Calculations on LaAgO$_{3}$ [R$\bar{3}$c] (started as R-3c) with DFT-PBEsol (remark: doubtful) yield a N(E) within ~0.2 eV of E$_{F}$ of 0.197 states/eV per atom.